{"formula": "Ni₂Sc₂Se₇", "sg": "No. 227", "xc": "HSEsol", "calculated band gap [eV]": 0.00}
{"formula": "Pb3SnSeTe2S", "sg": "Pmm2", "case": "+0.8% biaxial strain in the (001) plane", "xc": "evGW0@r2SCAN", "remark": "doubtful: the k-points may have missed a band edge, or a crossing of bands", "calculated band gap [eV]": 0.48}
{"formula": "ordered Zr₀.₅Ti₀.₅Te₂", "sg": "No. 10", "case": "uniaxial strain ε = +1% along [001]", "xc": "HSE06+D3(BJ)", "calculated band gap [eV]": 0.00}
{"formula": "PtCoGeSi", "sg": "No. 26", "case": "+1.8% [001]/[100] shear strain", "xc": "mBEEF", "calculated band gap [eV]": 0.00}
{"formula": "Ni₂Se₃", "sg": "No. 166", "case": "cell parameters taken from Pd₂Se₃", "xc": "HSE", "calculated band gap [eV]": 0.00}
{"formula": "Ti₂WTa₃C₆", "sg": "No. 164", "case": "uniaxial strain ε = +0.5% along [11-20]", "xc": "r²SCAN", "calculated band gap [eV]": 0.00}
{"formula": "Co₂RhTa", "sg": "No. 123", "case": "(100) in-plane biaxial strain of -3%", "xc": "LDA", "calculated band gap [eV]": 0.00}
{"formula": "CoLaH₅", "sg": "No. 71", "case": "at p = 8 GPa", "xc": "MS2", "calculated band gap [eV]": 0.00}
{"formula": "Ba6ZrO8", "sg": "Fm-3m", "case": "+4.5% shear strain between [110] and [001]", "xc": "HSE", "calculated band gap [eV]": 4.00}
{"formula": "GaAl₅N₅As", "sg": "No. 1", "case": "(001) in-plane biaxial strain of +2.4%", "xc": "DD-PBE0", "calculated band gap [eV]": 1.88}
{"formula": "WSe2", "sg": "P-6m2", "xc": "HSE", "calculated band gap [eV]": 1.59, "expt.": "WSe2 (2H): band gap 1.2 eV (indirect, bulk)"}
{"formula": "FeNi₃", "sg": "No. 59", "xc": "GAM", "calculated band gap [eV]": 0.00}
{"formula": "ordered Cd₀.₂₅Mg₀.₇₅S₀.₇₅Se₀.₂₅", "sg": "No. 38", "xc": "LDA", "calculated band gap [eV]": 1.75}
{"formula": "AuAgMo₁₆", "sg": "No. 12", "xc": "r2SCAN+SOC", "calculated band gap [eV]": 0.00}
{"formula": "PbLa₂SrO₆", "sg": "No. 148", "xc": "r²SCAN", "calculated band gap [eV]": 2.89}
{"formula": "ordered Mg₀.₆Cd₀.₂Zn₀.₂Se₀.₂Te₀.₈", "sg": "No. 8", "xc": "r²SCAN", "calculated band gap [eV]": 1.80}
{"formula": "americium(III) oxybromide", "case": "2D sheet", "xc": "HSE", "remark": "doubtful", "calculated band gap [eV]": 2.19}
{"formula": "Al₂SSe₂", "sg": "No. 9", "case": "uniaxial strain ε = +0.5% along [001]", "xc": "DD-RSH-CAM", "calculated band gap [eV]": 4.17}
{"formula": "C4H7BrINTe2", "sg": "Cc", "xc": "HSE", "calculated band gap [eV]": 2.74}
{"formula": "PtSn₂VS₈", "sg": "No. 164", "case": "ferromagnetic order", "xc": "r2SCAN+rVV10", "calculated band gap [eV]": 0.00}
{"formula": "Ga₅InBN₇", "sg": "No. 160", "xc": "r²SCAN", "calculated band gap [eV]": 0.93}
{"formula": "NiPtO4", "sg": "P-3m1", "case": "-3% uniaxial strain along [0001]", "xc": "r2SCAN+rVV10", "calculated band gap [eV]": 0.34}
{"formula": "PtTaS₃Se", "sg": "No. 156", "xc": "HSE", "calculated band gap [eV]": 0.00}
{"formula": "GaRu₂Sc₃", "sg": "No. 123", "case": "(001) in-plane biaxial strain of +1%", "xc": "GGA-PBEsol", "calculated band gap [eV]": 0.00}